Calculations on SrAlH4Cl (Pmmn) with GGA-PBE yield a calculated min. direct gap of 3.02 eV.